| formula | space group | system | functional | theoretical band gap [eV] |
|---|---|---|---|---|
| Ta2Mn3Si | P63/mmc | (10-10) surface, 4.2 Å film | HISS | 0.00 |